Relaxed structures from a DFT study of Ge on Ga's site at the Ga core of the perfect 60° dislocation in GaAs (F-43m)

They can include metastable forms and reference structures, such as a clean host or a free molecule. Learned potentials proposed many of the starting structures, and made any amorphous part.

The defect in the dipole's cell (As288Ga287Ge, charge +1), relaxed in r2SCAN:
576
Lattice="18.9511 -19.7375 -0.8986 22.6495 19.7375 0.508 0 0 16.0337" pbc="T T T"
As 24.832 -0.434 -0.218
As 23.018 -3.709 0.015
Ga 18.338 -2.88 0
Ga 25.322 -2.873 0.017
Ga 23.183 -6.173 0.143
As 16.102 -3.754 0.087
As 20.653 -16.86 0.209
Ga 23.034 -16.026 0.206
As 23.195 -13.559 0.236
As 25.609 -10.277 0.232
Ga 20.934 -9.451 0.223
As 20.877 -6.991 0.164
As 27.956 -6.926 0.208
Ga 16.272 -6.193 0.224
As 30.326 -3.448 0.192
Ga 16.152 -16.023 0.265
As 16.285 -13.573 0.325
Ga 25.559 -12.769 0.252
Ga 18.591 -12.735 0.265
As 18.629 -10.282 0.267
Ga 27.954 -9.448 0.272
Ga 30.297 -6.011 0.275
Ga 14.076 -9.476 0.385
As 14.016 -7.056 0.391
Ga 11.646 -3.021 0.418
As 11.139 -0.646 0.384
As 11.791 -10.282 0.511
Ga 32.843 -2.774 0.506
Ga 9.476 -6.37 0.621
As 7.162 -7.049 0.725
As 9.471 -3.988 0.745
As 40.43 -0.437 0.663
As 33.538 -0.318 0.732
Ga 35.966 0.468 0.699
As 36.484 2.882 0.825
Ga 5.17 -2.858 0.876
Ga 1.206 0.443 1.047
Ga 32.151 3.995 0.975
Ga 34.456 7.054 0.955
As 5.709 -0.442 1.073
Ga 8.136 0.327 1.067
As 8.825 2.74 1.138
As 32.141 6.375 1.061
As 29.906 3.169 1.154
Ga 27.558 7.079 1.238
Ga 29.815 10.282 1.163
Ga 11.36 3.446 1.265
As 11.317 5.998 1.251
Ga 13.652 6.918 1.327
As 13.658 9.441 1.276
As 27.523 9.497 1.256
Ga 16 10.268 1.348
Ga 25.331 13.589 1.34
Ga 25.44 3.748 1.411
As 18.405 6.153 1.407
As 25.312 6.191 1.353
Ga 20.709 6.984 1.403
As 20.668 9.445 1.376
Ga 22.972 10.282 1.351
As 23.027 12.739 1.38
As 16.062 12.759 1.353
Ga 18.423 13.554 1.397
As 25.502 16.04 1.42
As 14.447 -0.545 1.546
As 16.253 2.833 1.462
As 23.21 2.861 1.505
Ga 18.554 3.687 1.492
As 18.62 16.02 1.458
Ga 20.998 16.864 1.466
Ga 16.676 0.385 1.668
Ga 23.62 0.423 1.738
As 21.366 -0.441 1.753
As 28.297 -0.372 1.797
As 19.521 -3.718 2.026
Ga 21.796 -2.882 1.989
Ga 30.243 0.956 1.975
As 26.605 -3.657 2.068
Ga 14.934 -2.93 2.073
Ga 28.954 -2.797 2.135
Ga 19.552 -16.018 2.222
Ga 22.048 -12.733 2.241
As 22.098 -10.267 2.229
Ga 24.428 -9.455 2.226
As 17.423 -7.015 2.228
As 24.391 -6.977 2.163
Ga 19.701 -6.172 2.16
Ga 26.718 -6.142 2.189
As 17.213 -16.879 2.258
As 19.717 -13.561 2.262
Ga 15.186 -12.731 2.344
As 29.119 -10.324 2.295
Ga 17.487 -9.461 2.276
As 31.474 -6.896 2.31
As 15.2 -10.298 2.374
Ga 12.874 -6.263 2.413
As 12.752 -3.852 2.401
Ga 10.643 -9.517 2.539
Ga 33.85 -6.135 2.453
As 34.011 -3.643 2.505
As 10.616 -7.121 2.598
Ga 36.453 -2.868 2.568
As 36.983 -0.436 2.69
Ga 39.372 0.426 2.679
Ge 32.563 0.758 2.738
Ga 6.074 -6.207 2.754
Ga 8.462 -3.096 2.792
As 6.159 -3.777 2.855
Ga 35.502 3.783 2.854
As 35.536 6.205 2.94
As 2.273 -0.416 3.046
As 33.174 3.106 2.968
As 9.052 -0.729 3.093
Ga 4.654 0.435 3.076
As 5.21 2.862 3.107
Ga 7.659 3.617 3.137
Ga 30.995 7.124 3.089
As 30.967 9.522 3.146
Ga 28.743 3.926 3.19
As 7.763 6.109 3.162
As 28.716 6.327 3.231
Ga 10.142 6.883 3.234
As 12.669 2.702 3.308
As 24.112 9.458 3.348
Ga 12.487 10.308 3.26
Ga 26.392 10.308 3.278
As 26.425 12.742 3.327
Ga 13.147 0.232 3.428
As 26.592 2.916 3.424
Ga 14.989 3.633 3.423
As 14.879 6.12 3.355
As 21.881 6.161 3.413
Ga 17.205 6.965 3.398
Ga 24.158 7.01 3.362
As 17.178 9.444 3.362
Ga 19.507 10.263 3.381
As 19.571 12.729 3.398
Ga 21.9 13.564 3.394
Ga 24.434 16.889 3.44
As 19.765 2.858 3.521
Ga 22.037 3.706 3.494
As 22.097 16.022 3.46
As 17.9 -0.447 3.72
Ga 20.158 0.411 3.715
Ga 27.048 0.507 3.746
As 24.831 -0.433 3.782
As 23.017 -3.709 4.023
Ga 18.337 -2.881 4.008
Ga 25.321 -2.871 4.029
As 16.102 -3.755 4.095
As 20.653 -16.86 4.219
Ga 23.034 -16.026 4.215
As 23.194 -13.559 4.245
As 25.609 -10.278 4.24
Ga 20.933 -9.452 4.231
As 20.877 -6.991 4.172
As 27.955 -6.927 4.218
Ga 16.27 -6.195 4.232
Ga 23.183 -6.173 4.152
As 30.323 -3.452 4.209
Ga 16.144 -16.026 4.276
As 16.282 -13.575 4.335
Ga 25.559 -12.769 4.261
Ga 18.589 -12.736 4.273
As 18.628 -10.283 4.275
Ga 27.954 -9.448 4.281
Ga 30.296 -6.014 4.286
Ga 14.073 -9.48 4.394
As 14.014 -7.059 4.399
Ga 11.646 -3.019 4.426
As 11.139 -0.645 4.395
As 11.788 -10.29 4.518
Ga 32.839 -2.763 4.485
Ga 9.476 -6.369 4.63
As 7.163 -7.049 4.734
As 40.432 -0.438 4.674
As 33.48 -0.309 4.719
Ga 35.934 0.467 4.692
As 9.472 -3.988 4.754
Ga 5.171 -2.858 4.885
As 36.474 2.878 4.851
Ga 32.12 3.967 5.041
Ga 34.45 7.044 4.97
As 5.712 -0.442 5.082
Ga 8.14 0.329 5.076
Ga 1.206 0.443 5.057
As 8.827 2.741 5.147
As 32.136 6.354 5.061
As 29.896 3.096 5.152
Ga 29.814 10.283 5.173
Ga 11.361 3.446 5.274
As 11.317 5.998 5.26
Ga 13.652 6.918 5.336
Ga 27.556 7.084 5.255
As 13.658 9.441 5.285
As 27.522 9.501 5.268
Ga 25.331 13.589 5.349
Ga 25.438 3.747 5.426
As 18.405 6.153 5.416
As 25.312 6.191 5.363
Ga 20.709 6.984 5.412
As 20.668 9.445 5.385
Ga 16 10.268 5.358
Ga 22.972 10.283 5.36
As 23.027 12.739 5.389
As 16.062 12.76 5.362
Ga 18.423 13.554 5.405
As 25.503 16.04 5.429
As 16.253 2.833 5.471
As 23.208 2.86 5.514
Ga 18.554 3.687 5.5
As 18.619 16.02 5.467
Ga 20.998 16.863 5.474
As 14.447 -0.546 5.554
Ga 16.676 0.385 5.676
Ga 23.62 0.422 5.743
As 21.366 -0.441 5.759
As 28.266 -0.364 5.8
As 19.521 -3.717 6.034
Ga 21.795 -2.882 5.997
As 26.601 -3.661 6.077
Ga 14.934 -2.931 6.081
Ga 28.942 -2.78 6.146
Ga 30.244 0.904 6.118
Ga 19.547 -16.02 6.23
Ga 22.046 -12.734 6.249
As 22.096 -10.269 6.238
Ga 24.426 -9.456 6.234
As 17.424 -7.013 6.236
As 24.389 -6.979 6.172
Ga 19.702 -6.171 6.168
Ga 26.715 -6.143 6.199
As 17.207 -16.881 6.267
As 19.715 -13.563 6.27
As 29.119 -10.322 6.304
Ga 17.489 -9.457 6.285
As 31.475 -6.891 6.32
Ga 15.19 -12.723 6.355
As 15.204 -10.292 6.383
Ga 12.873 -6.265 6.421
As 12.752 -3.853 6.409
Ga 10.642 -9.521 6.547
Ga 33.847 -6.116 6.455
As 34.002 -3.618 6.505
As 10.616 -7.124 6.606
Ga 36.446 -2.862 6.574
As 36.957 -0.431 6.691
Ga 39.353 0.426 6.68
Ga 6.074 -6.207 6.763
Ga 8.462 -3.096 6.801
Ga 32.55 0.752 6.809
As 6.159 -3.777 6.864
Ga 35.474 3.801 6.875
As 33.182 3.092 6.994
As 35.546 6.218 6.953
As 9.051 -0.73 7.103
As 2.273 -0.416 7.056
Ga 4.654 0.435 7.085
As 5.21 2.862 7.115
Ga 7.659 3.617 7.146
Ga 30.998 7.114 7.095
Ga 28.754 3.905 7.179
As 7.763 6.11 7.171
As 28.719 6.311 7.234
Ga 10.142 6.885 7.243
As 30.968 9.514 7.151
As 12.67 2.702 7.317
Ga 12.488 10.312 7.269
Ga 26.392 10.309 7.289
As 26.425 12.743 7.337
Ga 13.148 0.232 7.437
As 26.594 2.913 7.434
Ga 14.989 3.634 7.432
As 14.88 6.12 7.364
As 21.881 6.161 7.422
Ga 17.205 6.966 7.407
Ga 24.158 7.01 7.372
As 17.179 9.445 7.371
As 24.112 9.458 7.357
Ga 19.507 10.264 7.389
As 19.57 12.731 7.407
Ga 21.9 13.565 7.403
Ga 24.433 16.889 7.448
As 19.765 2.858 7.53
Ga 22.036 3.706 7.503
As 22.095 16.023 7.469
As 17.901 -0.447 7.729
Ga 20.159 0.411 7.722
Ga 27.031 0.498 7.749
As 24.816 -0.436 7.794
As 23.014 -3.711 8.032
Ga 18.338 -2.88 8.016
Ga 25.317 -2.873 8.037
As 16.102 -3.754 8.104
As 20.65 -16.86 8.226
Ga 23.032 -16.026 8.223
As 25.609 -10.277 8.249
Ga 20.932 -9.453 8.24
As 20.876 -6.993 8.181
As 27.957 -6.925 8.226
Ga 16.271 -6.193 8.241
Ga 23.181 -6.174 8.16
As 30.332 -3.439 8.214
Ga 16.134 -16.03 8.285
As 16.282 -13.578 8.343
As 23.194 -13.56 8.253
Ga 25.558 -12.769 8.269
Ga 18.587 -12.738 8.282
As 18.627 -10.284 8.284
Ga 27.954 -9.446 8.289
Ga 30.296 -6 8.293
Ga 14.074 -9.477 8.403
As 14.015 -7.057 8.407
Ga 11.646 -3.021 8.434
As 11.139 -0.646 8.402
As 11.789 -10.285 8.528
Ga 32.864 -2.741 8.513
Ga 9.476 -6.371 8.638
As 7.163 -7.051 8.741
As 40.42 -0.435 8.678
As 33.504 -0.32 8.747
Ga 35.915 0.452 8.713
As 9.472 -3.989 8.762
Ga 5.17 -2.858 8.894
As 36.469 2.871 8.854
Ga 32.137 3.977 9.03
Ga 34.449 7.049 8.979
As 5.71 -0.443 9.091
Ga 8.137 0.328 9.085
Ga 1.198 0.443 9.062
As 32.135 6.362 9.076
As 8.826 2.741 9.155
As 29.906 3.106 9.157
Ga 29.816 10.28 9.179
Ga 11.361 3.447 9.282
As 11.318 5.999 9.268
Ga 13.652 6.92 9.344
Ga 27.561 7.076 9.258
As 13.658 9.443 9.293
As 27.524 9.494 9.274
Ga 25.44 3.747 9.431
As 18.405 6.154 9.425
As 25.313 6.19 9.371
Ga 20.709 6.984 9.421
As 20.668 9.446 9.394
Ga 15.999 10.276 9.363
Ga 22.972 10.283 9.369
As 23.026 12.739 9.398
As 16.058 12.77 9.367
Ga 18.42 13.559 9.412
Ga 25.331 13.589 9.358
As 25.502 16.04 9.438
As 16.254 2.833 9.48
As 23.209 2.861 9.522
Ga 18.554 3.687 9.51
As 18.614 16.025 9.473
Ga 20.992 16.866 9.481
As 14.448 -0.545 9.563
Ga 16.677 0.385 9.685
As 21.361 -0.442 9.77
As 28.271 -0.359 9.798
Ga 23.614 0.422 9.754
As 19.52 -3.718 10.043
Ga 21.794 -2.882 10.006
As 26.601 -3.66 10.084
Ga 14.935 -2.929 10.09
Ga 28.942 -2.774 10.144
Ga 30.264 0.901 10.088
Ga 19.546 -16.02 10.238
As 22.096 -10.269 10.246
Ga 24.426 -9.456 10.243
As 17.423 -7.013 10.245
As 24.39 -6.979 10.18
Ga 19.701 -6.171 10.177
Ga 26.715 -6.141 10.206
As 17.207 -16.882 10.274
As 19.715 -13.563 10.279
Ga 22.046 -12.734 10.257
As 29.119 -10.322 10.312
Ga 17.489 -9.457 10.293
As 31.474 -6.889 10.327
Ga 15.189 -12.724 10.361
As 15.204 -10.292 10.391
Ga 12.874 -6.263 10.429
As 12.752 -3.852 10.418
Ga 33.849 -6.121 10.471
As 34.008 -3.632 10.523
Ga 10.642 -9.517 10.555
As 10.616 -7.121 10.615
Ga 36.446 -2.861 10.586
As 36.966 -0.43 10.705
Ga 39.353 0.425 10.694
Ga 6.075 -6.209 10.77
Ga 8.462 -3.097 10.809
Ga 32.567 0.736 10.802
As 6.159 -3.778 10.872
Ga 35.47 3.796 10.876
As 33.18 3.087 10.993
As 35.546 6.216 10.959
As 9.051 -0.73 11.111
As 2.268 -0.415 11.061
Ga 4.651 0.435 11.092
As 5.209 2.862 11.123
Ga 30.997 7.121 11.103
Ga 7.658 3.618 11.154
Ga 28.757 3.905 11.176
As 7.763 6.11 11.179
As 28.721 6.311 11.244
As 30.967 9.52 11.162
As 12.67 2.703 11.325
Ga 10.142 6.885 11.251
Ga 12.487 10.314 11.276
Ga 26.394 10.306 11.295
As 26.426 12.741 11.344
Ga 13.148 0.232 11.445
As 26.597 2.915 11.44
Ga 14.989 3.634 11.44
As 14.879 6.121 11.372
As 21.883 6.162 11.43
Ga 17.204 6.969 11.414
Ga 24.159 7.01 11.379
As 17.177 9.45 11.378
As 24.113 9.458 11.365
Ga 19.506 10.266 11.397
As 19.568 12.733 11.414
Ga 21.898 13.566 11.411
As 19.766 2.858 11.54
Ga 22.038 3.706 11.511
As 22.093 16.024 11.476
Ga 24.431 16.89 11.456
As 17.901 -0.447 11.739
Ga 20.159 0.412 11.734
Ga 27.036 0.5 11.744
As 24.821 -0.435 11.801
As 23.015 -3.71 12.04
Ga 18.338 -2.88 12.025
Ga 25.318 -2.872 12.042
As 16.102 -3.754 12.112
As 20.652 -16.86 12.233
Ga 23.033 -16.026 12.231
Ga 20.933 -9.452 12.248
As 20.876 -6.992 12.189
As 27.957 -6.924 12.234
Ga 16.271 -6.193 12.249
Ga 23.182 -6.174 12.168
As 30.332 -3.439 12.217
Ga 16.135 -16.029 12.291
As 23.194 -13.559 12.261
Ga 25.558 -12.769 12.277
Ga 18.589 -12.738 12.29
As 18.628 -10.283 12.292
As 25.609 -10.277 12.257
Ga 27.954 -9.446 12.297
Ga 30.296 -5.999 12.299
As 16.283 -13.577 12.35
Ga 14.074 -9.476 12.41
As 14.015 -7.056 12.416
Ga 11.646 -3.02 12.443
As 11.139 -0.645 12.411
As 11.789 -10.284 12.536
Ga 32.862 -2.74 12.52
Ga 9.476 -6.369 12.647
As 40.426 -0.436 12.688
Ga 35.912 0.453 12.72
As 7.163 -7.05 12.751
As 9.472 -3.988 12.771
As 33.497 -0.316 12.769
Ga 5.17 -2.858 12.901
As 36.47 2.872 12.858
Ga 32.142 3.978 13.022
Ga 34.45 7.051 12.982
As 5.71 -0.442 13.097
Ga 8.138 0.329 13.092
Ga 1.201 0.443 13.073
As 32.137 6.363 13.082
As 8.826 2.741 13.163
As 29.911 3.107 13.16
Ga 29.815 10.282 13.189
Ga 11.36 3.447 13.291
As 11.317 5.999 13.276
Ga 27.562 7.077 13.264
As 13.657 9.443 13.301
As 27.524 9.496 13.283
Ga 25.443 3.747 13.436
As 18.404 6.154 13.432
As 25.315 6.19 13.38
Ga 13.652 6.919 13.352
Ga 20.709 6.985 13.428
As 20.668 9.446 13.401
Ga 15.999 10.273 13.375
Ga 22.972 10.283 13.376
As 23.026 12.74 13.405
As 16.059 12.766 13.381
Ga 18.421 13.558 13.423
Ga 25.331 13.589 13.365
As 25.502 16.04 13.444
As 16.254 2.834 13.488
As 23.212 2.861 13.532
Ga 18.554 3.688 13.517
As 18.616 16.023 13.484
Ga 20.994 16.865 13.492
As 14.448 -0.545 13.571
Ga 16.676 0.385 13.694
As 21.368 -0.44 13.781
As 28.273 -0.362 13.801
Ga 23.623 0.423 13.763
Ga 21.796 -2.881 14.014
As 19.522 -3.716 14.052
As 26.602 -3.661 14.091
Ga 14.935 -2.93 14.098
Ga 28.942 -2.777 14.145
Ga 30.258 0.905 14.094
Ga 19.55 -16.019 14.246
As 24.39 -6.979 14.188
Ga 19.702 -6.171 14.185
Ga 26.715 -6.142 14.213
As 17.211 -16.881 14.28
As 19.716 -13.562 14.287
Ga 22.047 -12.734 14.266
As 22.097 -10.268 14.255
As 29.119 -10.322 14.32
Ga 17.49 -9.456 14.301
Ga 24.427 -9.456 14.251
As 17.424 -7.012 14.253
As 31.475 -6.891 14.333
Ga 15.192 -12.722 14.368
As 15.205 -10.291 14.399
Ga 12.873 -6.264 14.438
As 12.752 -3.852 14.426
Ga 33.849 -6.121 14.483
As 34.007 -3.625 14.535
Ga 10.643 -9.518 14.563
As 10.616 -7.122 14.624
Ga 36.45 -2.864 14.597
As 36.97 -0.432 14.708
Ga 39.361 0.426 14.702
Ga 6.074 -6.207 14.779
Ga 8.462 -3.096 14.817
Ga 32.561 0.749 14.813
As 6.158 -3.777 14.88
Ga 35.478 3.802 14.876
As 33.185 3.093 14.993
As 35.548 6.22 14.965
As 9.05 -0.729 15.119
As 2.272 -0.416 15.07
Ga 4.653 0.435 15.1
As 5.21 2.862 15.131
Ga 30.999 7.12 15.108
Ga 7.658 3.617 15.162
Ga 28.753 3.908 15.167
As 7.763 6.11 15.187
As 30.968 9.519 15.171
As 12.67 2.702 15.333
As 28.722 6.313 15.252
Ga 10.142 6.885 15.26
Ga 12.488 10.312 15.284
Ga 26.393 10.308 15.302
Ga 14.989 3.634 15.449
As 14.879 6.12 15.38
As 21.882 6.162 15.438
Ga 17.205 6.966 15.423
Ga 24.158 7.011 15.386
As 17.178 9.445 15.386
As 24.112 9.458 15.373
Ga 19.507 10.264 15.405
As 19.57 12.731 15.423
As 26.425 12.742 15.352
Ga 21.9 13.565 15.419
Ga 13.148 0.232 15.454
As 19.766 2.859 15.547
As 26.599 2.913 15.45
Ga 22.037 3.706 15.518
As 22.095 16.023 15.484
Ga 24.433 16.889 15.465
As 17.901 -0.447 15.746
Ga 20.159 0.412 15.741
Ga 27.049 0.501 15.753
